First-principles data

Crystal & Symmetry & Theory & Result \\
\hline
monoclinic MgS$_{2}$ & C2/m & GGA-PBE & isotropic shear modulus μ (Hill approximation) 15.42 GPa; Hill-averaged Young's modulus 42.29 GPa; Poisson's ratio from the Hill-averaged bulk and shear moduli 0.372; longitudinal acoustic velocity (polycrystalline average) 5.729 km/s; transverse elastic wave velocity in the polycrystal 2.589 km/s; Debye temperature (elastic) 313.6 K \\
Ag2GaAlO4 & P-3m1 & SevenNet-l3i5 (machine-learned potential) & stiffness matrix element C44 15.85 GPa; Poisson's ratio from the Hill-averaged bulk and shear moduli 0.350 \\